Simulation summary

With DFT-HSE06, we obtain for the Ti6C2N (100) surface (P42/mnm, tetragonal) (film thickness 7.4 Å) a density of states within about 0.2 eV of the Fermi level of 0.466 states/eV per atom.
With DFT-r2SCAN, we obtain for TiAgAl2 (P4mm) a density of states within about 0.2 eV of the Fermi level of 0.503 states/eV per atom and a mean Fermi velocity of 4.141 10⁵ m/s.